{"formula": "tetragonal Zr7Zn", "sg": "P4/mmm", "xc": "DFT (r2SCAN)", "Im ε_inter at ħω = 3 eV": 15, "Im ε_inter at ħω = 5 eV": 8.3}
{"formula": "tetragonal Ta5W4Ir", "sg": "P4/mmm", "xc": "DFT (r2SCAN)", "Im ε_inter at ħω = 3 eV": 17, "Im ε_inter at ħω = 5 eV": 19}
{"formula": "monoclinic Y2Ag2Al3", "sg": "C2/m", "xc": "DFT (r2SCAN)", "Im ε_inter at ħω = 3 eV": 12, "Im ε_inter at ħω = 5 eV": 7.0}
{"formula": "tetragonal Ti2Rh2Sn", "sg": "P4/mbm", "xc": "DFT (r2SCAN)", "Im ε_inter at ħω = 0.5 eV": 82, "Im ε_inter at ħω = 0.75 eV": 53, "Im ε_inter at ħω = 1 eV": 50, "Im ε_inter at ħω = 1.25 eV": 38, "Im ε_inter at ħω = 1.5 eV": 32, "Im ε_inter at ħω = 2 eV": 33}